Simulation summary

With HSE06 on r²SCAN geometries, we obtain for an O atom (bonded to 2 Ga and 1 Zn; 3.57 Å from the defect) at an O vacancy holding two H (charge 0; as two H on metals; the missing O was bonded to 2 Ga and 2 Zn; nearest metals Zn at 1.7 Å, Ga at 2.0 Å, Ga at 2.2 Å, Zn at 2.4 Å and Zn at 3.5 Å) in a-GaZnO (Ga:Zn = 2:1) (remark: such values missed their lab check; a learned potential made the glass) a C_Q(¹⁷O) of 5.28 MHz.